Computed values

polar o-HfO₂ co-doped on the cation sublattice with Sr (3.12%) and Nb (6.25%), fully relaxed, one Hf₂₉Nb₂SrO₆₄ special quasirandom structure (SQS), single-domain, x_1 along the long axis and x_3 along P, with P referenced to fluorite; PBEsol (remark: not checked against measurements); elastic constant C44 87 GPa; elastic constant C55 87 GPa; elastic constant C66 127 GPa
Hf₀.₂₅Zr₀.₇₅O₂ (polar orthorhombic Pca2₁) doped with La on 12.5% of the cation sublattice and charge-balanced by vacancies on 3.12% of O sites, fully relaxed, one Zr₂₁Hf₇La₄O₆₂ special quasirandom structure (SQS), single-domain, x_1 along the long axis and x_3 along P, with P referenced to fluorite; LDA (remark: not checked against measurements; the polar phase is strongly distorted); elastic constant C44 66 GPa; elastic constant C55 64 GPa; elastic constant C66 81 GPa
HfO₂ (polar orthorhombic, Pca2_1) co-doped with Al on 3.12% and Y on 3.12% of cation sites, with charge-compensating vacancies on 1.56% of the O sublattice, fully relaxed, one Hf₃₀AlYO₆₃ special quasirandom structure (SQS), single-domain, x_1 along the long axis and x_3 along P, with P referenced to fluorite; r²SCAN+rVV10 (remark: not checked against measurements); elastic constant C44 89 GPa; elastic constant C55 83 GPa; elastic constant C66 124 GPa